LaTi2Ga4(100) in #139, slab thickness = 6.8 Å / r2SCAN / surface energy γ 1.41 J/m^2
InNiSb(110) in #216, slab thickness = 8.7 Å / PBEsol / surface energy γ 0.72 J/m^2
lead sesquioxide (Pb2O3) in #62, (001) slab, slab thickness = 5.9 Å / r2SCAN / surface energy γ 0.39 J/m^2
VCrFeSi(110) in #216, slab thickness = 8.0 Å / r2SCAN (remark: doubtful) / surface energy γ 2.20 J/m^2
Cd4ZnTe5(100) in #82, slab thickness = 20.2 Å / PBEsol / surface energy γ 0.51 J/m^2
CsAgCl2 in P4/nmm, (001) surface, 9.7 Å film / r2SCAN / surface energy γ 0.10 J/m^2
Nb4Ru5Zn(110) in #123, slab thickness = 8.9 Å / r2SCAN+D3(BJ)-ATM / surface energy γ 2.32 J/m^2
AgCuAu2Sn2(010) in #67, slab thickness = 13.3 Å / PBEsol / surface energy γ 0.81 J/m^2
Ba2Cu4Zn5 in C2/m, (100) surface, 10.2 Å film / HSE06 (remark: doubtful: it includes the strain energy of another functional's geometry) / surface energy γ 0.89 J/m^2
Ag4Cu in Cmcm, (100) surface, 7.9 Å film / HSE06 (remark: doubtful: it includes the strain energy of another functional's geometry) / surface energy γ 0.88 J/m^2
FeCoNi2(10-10) in #164, slab thickness = 6.4 Å / PBEsol / surface energy γ 2.51 J/m^2
TiCoP(010) in #62, slab thickness = 7.0 Å / PET-OMat-S (machine-learned potential) / surface energy γ 2.38 J/m^2
Mg2ScSn3(100) in #65, slab thickness = 4.5 Å / LDA (remark: doubtful: it includes the strain energy of another functional's geometry) / surface energy γ 0.87 J/m^2
Sc2AlSi2 in P4/mbm, (100) surface, 19.6 Å film / HSE06 (remark: doubtful: it includes the strain energy of another functional's geometry) / surface energy γ 1.54 J/m^2
BaPdZnAl(11-20) in #160, slab thickness = 10.9 Å / r2SCAN / surface energy γ 0.83 J/m^2
Nb7Ru(100) in #139, slab thickness = 4.6 Å / PBEsol / surface energy γ 2.50 J/m^2
MoPd2(11-20) in #166, slab thickness = 11.0 Å / PBEsol / surface energy γ 2.14 J/m^2
ScHfRhCo(110) in #216, slab thickness = 8.9 Å / PBEsol / surface energy γ 1.74 J/m^2
CdZn4Te5(100) in #82, slab thickness = 14.6 Å / PET-OMat-S (machine-learned potential) / surface energy γ 0.45 J/m^2
Al2C(11-20) in #164, slab thickness = 4.6 Å / HSE06 (remark: doubtful: it includes the strain energy of another functional's geometry) / surface energy γ 2.16 J/m^2
NaSO2Br(010) in #11, slab thickness = 8.2 Å / HSE06 (remark: doubtful: it includes the strain energy of another functional's geometry) / surface energy γ 0.10 J/m^2
InAl2P2As(10-10) in #186, slab thickness = 6.9 Å / r2SCAN / surface energy γ 0.66 J/m^2
MgLa2P2(101) in #127, slab thickness = 10.6 Å / SevenNet-l3i5 (machine-learned potential) / surface energy γ 1.04 J/m^2
Ag4CuIn(110) in #123, slab thickness = 6.3 Å / LDA (remark: doubtful: it includes the strain energy of another functional's geometry) / surface energy γ 1.15 J/m^2